HSE06 gives a sheet of FeS (remark: doubtful: this k-mesh is coarse for a metal) a work function φ of 4.9 eV.